Relaxed structures from a DFT study of CCCHCO adsorbed on Rh(100)

They can include metastable forms and reference structures, such as a clean host or a free molecule. Learned potentials proposed many of the starting structures, and made any amorphous part.

A slab (C4HORh80), relaxed in rev-vdW-DF2 with the first 48 atoms held:
86
Lattice="10.7803 0 0 0 10.7803 0 0 0 22.5" pbc="T T F"
Rh 0 0 6
Rh 2.695 0 6
Rh 5.39 0 6
Rh 8.085 0 6
Rh 0 2.695 6
Rh 2.695 2.695 6
Rh 5.39 2.695 6
Rh 8.085 2.695 6
Rh 0 5.39 6
Rh 2.695 5.39 6
Rh 5.39 5.39 6
Rh 8.085 5.39 6
Rh 0 8.085 6
Rh 2.695 8.085 6
Rh 5.39 8.085 6
Rh 8.085 8.085 6
Rh 1.347 1.347 7.906
Rh 4.043 1.347 7.906
Rh 6.738 1.347 7.906
Rh 9.433 1.347 7.906
Rh 1.347 4.043 7.906
Rh 4.043 4.043 7.906
Rh 6.738 4.043 7.906
Rh 9.433 4.043 7.906
Rh 1.347 6.738 7.906
Rh 4.043 6.738 7.906
Rh 6.738 6.738 7.906
Rh 9.433 6.738 7.906
Rh 1.347 9.433 7.906
Rh 4.043 9.433 7.906
Rh 6.738 9.433 7.906
Rh 9.433 9.433 7.906
Rh 0 0 9.811
Rh 2.695 0 9.811
Rh 5.39 0 9.811
Rh 8.085 0 9.811
Rh 0 2.695 9.811
Rh 2.695 2.695 9.811
Rh 5.39 2.695 9.811
Rh 8.085 2.695 9.811
Rh 0 5.39 9.811
Rh 2.695 5.39 9.811
Rh 5.39 5.39 9.811
Rh 8.085 5.39 9.811
Rh 0 8.085 9.811
Rh 2.695 8.085 9.811
Rh 5.39 8.085 9.811
Rh 8.085 8.085 9.811
Rh 1.352 1.349 11.728
Rh 6.739 1.348 11.724
Rh 9.434 1.344 11.728
Rh 4.042 1.35 11.738
Rh 1.345 4.038 11.737
Rh 4.042 4.038 11.748
Rh 6.735 4.037 11.732
Rh 9.435 4.041 11.727
Rh 1.346 6.734 11.732
Rh 4.049 6.719 11.737
Rh 6.736 6.736 11.725
Rh 9.428 6.735 11.727
Rh 1.342 9.438 11.73
Rh 4.041 9.426 11.714
Rh 6.744 9.448 11.719
Rh 9.432 9.436 11.734
Rh 8.078 8.082 13.544
Rh 10.737 8.082 13.542
Rh 0.002 0.009 13.555
Rh 8.089 0.005 13.554
Rh 0.001 2.691 13.552
Rh 2.684 2.688 13.56
Rh 5.402 2.685 13.556
Rh 8.088 2.693 13.552
Rh 2.726 5.408 13.646
Rh 5.418 5.38 13.562
Rh 8.089 5.383 13.551
Rh 10.774 5.383 13.557
Rh 5.455 8.047 13.623
Rh 2.554 8.073 13.647
Rh 2.701 0.003 13.659
Rh 5.407 0.004 13.652
C 4.082 9.641 14.608
C 4.088 8.324 15.068
C 3.292 5.94 15.507
C 3.163 7.421 15.65
O 3.379 5.116 16.386
H 2.495 7.744 16.458

A slab (C4HORh80), relaxed in rev-vdW-DF2 with the first 48 atoms held:
86
Lattice="10.7803 0 0 0 10.7803 0 0 0 22.5" pbc="T T F"
Rh 0 0 6
Rh 2.695 0 6
Rh 5.39 0 6
Rh 8.085 0 6
Rh 0 2.695 6
Rh 2.695 2.695 6
Rh 5.39 2.695 6
Rh 8.085 2.695 6
Rh 0 5.39 6
Rh 2.695 5.39 6
Rh 5.39 5.39 6
Rh 8.085 5.39 6
Rh 0 8.085 6
Rh 2.695 8.085 6
Rh 5.39 8.085 6
Rh 8.085 8.085 6
Rh 1.347 1.347 7.906
Rh 4.043 1.347 7.906
Rh 6.738 1.347 7.906
Rh 9.433 1.347 7.906
Rh 1.347 4.043 7.906
Rh 4.043 4.043 7.906
Rh 6.738 4.043 7.906
Rh 9.433 4.043 7.906
Rh 1.347 6.738 7.906
Rh 4.043 6.738 7.906
Rh 6.738 6.738 7.906
Rh 9.433 6.738 7.906
Rh 1.347 9.433 7.906
Rh 4.043 9.433 7.906
Rh 6.738 9.433 7.906
Rh 9.433 9.433 7.906
Rh 0 0 9.811
Rh 2.695 0 9.811
Rh 5.39 0 9.811
Rh 8.085 0 9.811
Rh 0 2.695 9.811
Rh 2.695 2.695 9.811
Rh 5.39 2.695 9.811
Rh 8.085 2.695 9.811
Rh 0 5.39 9.811
Rh 2.695 5.39 9.811
Rh 5.39 5.39 9.811
Rh 8.085 5.39 9.811
Rh 0 8.085 9.811
Rh 2.695 8.085 9.811
Rh 5.39 8.085 9.811
Rh 8.085 8.085 9.811
Rh 6.734 1.342 11.721
Rh 9.433 1.344 11.735
Rh 1.347 1.351 11.723
Rh 4.04 1.352 11.725
Rh 1.348 4.041 11.733
Rh 4.037 4.041 11.732
Rh 6.724 4.026 11.71
Rh 9.433 4.046 11.709
Rh 1.351 6.736 11.725
Rh 4.048 6.743 11.728
Rh 6.752 6.762 11.745
Rh 9.429 6.754 11.734
Rh 1.349 9.439 11.727
Rh 4.041 9.434 11.726
Rh 6.749 9.432 11.742
Rh 9.433 9.437 11.753
Rh 2.693 0.005 13.55
Rh 2.726 5.395 13.543
Rh 5.383 5.391 13.541
Rh 0.016 0.011 13.551
Rh 5.382 0.007 13.551
Rh 8.07 0.03 13.553
Rh 2.696 2.688 13.555
Rh 5.387 2.69 13.551
Rh 8.077 2.693 13.648
Rh 7.995 5.388 13.592
Rh 0.004 8.099 13.637
Rh 2.687 8.094 13.552
Rh 5.368 8.092 13.553
Rh 0.005 2.687 13.659
Rh 0.112 5.401 13.652
Rh 8.012 8.088 13.686
C 9.424 3.821 14.623
C 9.342 5.132 15.069
C 9.626 7.588 15.175
C 10.109 6.221 15.554
O 8.791 8.298 15.783
H 0.021 6.14 16.399

A slab (C4HORh80), relaxed in rev-vdW-DF2 with the first 48 atoms held:
86
Lattice="10.7803 0 0 0 10.7803 0 0 0 22.5" pbc="T T F"
Rh 0 0 6
Rh 2.695 0 6
Rh 5.39 0 6
Rh 8.085 0 6
Rh 0 2.695 6
Rh 2.695 2.695 6
Rh 5.39 2.695 6
Rh 8.085 2.695 6
Rh 0 5.39 6
Rh 2.695 5.39 6
Rh 5.39 5.39 6
Rh 8.085 5.39 6
Rh 0 8.085 6
Rh 2.695 8.085 6
Rh 5.39 8.085 6
Rh 8.085 8.085 6
Rh 1.347 1.347 7.906
Rh 4.043 1.347 7.906
Rh 6.738 1.347 7.906
Rh 9.433 1.347 7.906
Rh 1.347 4.043 7.906
Rh 4.043 4.043 7.906
Rh 6.738 4.043 7.906
Rh 9.433 4.043 7.906
Rh 1.347 6.738 7.906
Rh 4.043 6.738 7.906
Rh 6.738 6.738 7.906
Rh 9.433 6.738 7.906
Rh 1.347 9.433 7.906
Rh 4.043 9.433 7.906
Rh 6.738 9.433 7.906
Rh 9.433 9.433 7.906
Rh 0 0 9.811
Rh 2.695 0 9.811
Rh 5.39 0 9.811
Rh 8.085 0 9.811
Rh 0 2.695 9.811
Rh 2.695 2.695 9.811
Rh 5.39 2.695 9.811
Rh 8.085 2.695 9.811
Rh 0 5.39 9.811
Rh 2.695 5.39 9.811
Rh 5.39 5.39 9.811
Rh 8.085 5.39 9.811
Rh 0 8.085 9.811
Rh 2.695 8.085 9.811
Rh 5.39 8.085 9.811
Rh 8.085 8.085 9.811
Rh 1.35 1.342 11.728
Rh 9.434 1.343 11.729
Rh 4.042 1.353 11.736
Rh 6.736 1.356 11.728
Rh 1.341 4.034 11.727
Rh 6.736 4.034 11.736
Rh 9.427 4.043 11.73
Rh 1.342 6.735 11.726
Rh 4.043 6.723 11.728
Rh 6.73 6.722 11.733
Rh 9.423 6.733 11.73
Rh 1.349 9.429 11.739
Rh 4.044 9.434 11.707
Rh 9.439 9.435 11.734
Rh 6.753 9.459 11.707
Rh 4.044 4.043 11.752
Rh 8.094 8.083 13.539
Rh 10.753 8.078 13.545
Rh 0 0.006 13.557
Rh 8.087 0.007 13.554
Rh -0.001 2.692 13.552
Rh 2.682 2.677 13.553
Rh 5.403 2.687 13.562
Rh 8.083 2.695 13.553
Rh 2.676 5.375 13.594
Rh 8.07 5.382 13.558
Rh 10.768 5.38 13.55
Rh 2.595 8.06 13.649
Rh 5.492 8.092 13.575
Rh 2.693 0.001 13.661
Rh 5.395 0.01 13.652
Rh 5.338 5.444 13.669
C 4.053 9.63 14.615
C 4.15 8.317 15.045
C 4.029 5.829 15.282
C 3.458 7.191 15.551
O 4.128 4.936 16.12
H 2.788 7.261 16.416

A slab (C4HORh80), relaxed in rev-vdW-DF2 with the first 48 atoms held:
86
Lattice="10.7803 0 0 0 10.7803 0 0 0 22.5" pbc="T T F"
Rh 0 0 6
Rh 2.695 0 6
Rh 5.39 0 6
Rh 8.085 0 6
Rh 0 2.695 6
Rh 2.695 2.695 6
Rh 5.39 2.695 6
Rh 8.085 2.695 6
Rh 0 5.39 6
Rh 2.695 5.39 6
Rh 5.39 5.39 6
Rh 8.085 5.39 6
Rh 0 8.085 6
Rh 2.695 8.085 6
Rh 5.39 8.085 6
Rh 8.085 8.085 6
Rh 1.347 1.347 7.906
Rh 4.043 1.347 7.906
Rh 6.738 1.347 7.906
Rh 9.433 1.347 7.906
Rh 1.347 4.043 7.906
Rh 4.043 4.043 7.906
Rh 6.738 4.043 7.906
Rh 9.433 4.043 7.906
Rh 1.347 6.738 7.906
Rh 4.043 6.738 7.906
Rh 6.738 6.738 7.906
Rh 9.433 6.738 7.906
Rh 1.347 9.433 7.906
Rh 4.043 9.433 7.906
Rh 6.738 9.433 7.906
Rh 9.433 9.433 7.906
Rh 0 0 9.811
Rh 2.695 0 9.811
Rh 5.39 0 9.811
Rh 8.085 0 9.811
Rh 0 2.695 9.811
Rh 2.695 2.695 9.811
Rh 5.39 2.695 9.811
Rh 8.085 2.695 9.811
Rh 0 5.39 9.811
Rh 2.695 5.39 9.811
Rh 5.39 5.39 9.811
Rh 8.085 5.39 9.811
Rh 0 8.085 9.811
Rh 2.695 8.085 9.811
Rh 5.39 8.085 9.811
Rh 8.085 8.085 9.811
Rh 1.341 1.331 11.724
Rh 4.048 1.333 11.743
Rh 9.42 1.349 11.729
Rh 1.331 4.028 11.714
Rh 4.044 4.018 11.725
Rh 6.742 4.049 11.736
Rh 9.43 4.049 11.726
Rh 1.356 6.732 11.709
Rh 4.064 6.741 11.719
Rh 9.44 6.743 11.737
Rh 6.759 6.753 11.715
Rh 1.338 9.423 11.728
Rh 4.039 9.418 11.737
Rh 6.741 9.445 11.729
Rh 9.435 9.436 11.724
Rh 6.708 1.38 11.768
Rh 2.658 2.61 13.531
Rh 10.762 2.697 13.549
Rh 5.423 8.097 13.543
Rh 2.693 10.737 13.55
Rh 8.087 0.004 13.554
Rh 10.773 0.007 13.553
Rh 8.097 2.708 13.56
Rh 2.67 5.199 13.621
Rh 5.398 5.447 13.597
Rh 8.084 5.398 13.55
Rh 8.094 8.1 13.552
Rh 5.393 10.766 13.567
Rh 5.387 2.7 13.683
Rh 0.008 5.419 13.657
Rh 2.758 8.076 13.679
Rh 10.777 8.118 13.662
C 1.153 6.833 14.633
C 2.461 6.657 15.107
C 4.302 4.896 15.166
O 4.685 3.725 15.529
C 3.104 5.525 15.72
H 2.558 4.948 16.476
